Simulation summary

compound	case	functional	remark	theoretical bandgap (counting any defect levels) [eV]
yttrium-doped HfO2, monoclinic P21/c polymorph, 18.8% cation-site substitution, 4.69% of O sites vacant as compensation	stress-free, Hf26Y6O61 SQS supercell, one configuration	r2SCAN+rVV10	not checked against measurements	4.27